Computed values

CCSD(T) with measured sublimation enthalpies run on the reaction MoCp(CO)2(NO)(g) + 11 N2O(g) → Mo(s) + 7 CO2(g) + 5/2 H2(g) + 23/2 N2(g) finished: ΔHr at 298 K = -36.01 eV